{"compound": "Nd2Zr2O7", "space_group": "Fd-3m", "method": "PBE+D3", "remark": "the highest polar mode's", "TO phonon wavenumber at the Brillouin zone centre [cm⁻¹]": 486}